First-principles data

r2SCAN0 run on KZnHgAlS4 (C2) (remark: doubtful: it includes the strain energy of another functional's geometry) finished: ΔE_mix vs. I222 KHg₂AlS₄ and I222 KZn₂AlS₄ = 10.57 meV/atom